First-principles data

GW (G0W0@PBE) run on zincblende Si0.5Ge0.5 (F-43m) finished: calculated smallest direct gap = 2.201 eV